First-principles data

r2SCAN ΔSCF on r2SCAN+rVV10 geometries run on adsorbate-free CoSi₂(111) cut to expose an intact Si-Co-Si sandwich layer, surface Co atom (bonded to H and 7 Si; 0.6 Å below the adsorbate-free surface's top heavy atom) beside reacted SiH2(NHtBu)2 (split into C8H21N2Si (on Co and Si) and H (on Co and Si)), coverage 0.91 × 10¹⁴ cm⁻² (remark: its lab check passed, but had no case like this; other products may be lower) finished: core-level Co 2p3/2 binding-energy shift (relative to the substrate's own line) = -0.05 eV, initial-state part of the Co 2p3/2 shift (relative to the substrate's own line) = 0.08 eV, final-state (screening) part of the Co 2p3/2 shift (relative to the substrate's own line) = -0.13 eV